{"compound": "InGaZnO₄ (amorphous, low density, 5.53 g/cm³)", "system": "O atom (bonded to 2 In and 1 Zn at 2.03 to 2.07 Å), defect-free quenched configuration #4", "method": "LAK on r²SCAN geometries", "remark": "such values missed their lab check; a learned potential made the glass", "electric quadrupole coupling constant C_Q of the O-17 nucleus [MHz]": 4.45}